r2SCAN+rVV10 predicts that the band of the Si-H stretch of SiH3 bonded to O (3 modes per cell) at the reacting site after the step O-H* + SiH3(NiPr2) → O-SiH3* + HNiPr2 on α-cristobalite SiO2(101) with a single-silanol density of 4.9 nm⁻² (lateral cell size 1.6 nm²) (remark: such values missed their lab check in r2SCAN+rVV10; the product may have lower forms) has a lowest harmonic frequency in the band of 2217 1/cm, a maximum harmonic wavenumber among the band's modes of 2240 1/cm, a harmonic wavenumber for polarization perpendicular to the surface of 2232 1/cm and a harmonic frequency for in-plane polarization of 2224 1/cm.
r2SCAN+rVV10 predicts that the band of the bend of SiH bonded to three Si (8 modes per cell) at the reacting site before the step Si-H* + MoO2Cl2 → Si-MoO2Cl* + HCl on hydrogen-terminated silicon (111) with one hydrogen atom on every surface atom (lateral cell size 1.2 nm²) has a lowest harmonic frequency in the band of 620 1/cm and a maximum harmonic wavenumber among the band's modes of 637 1/cm.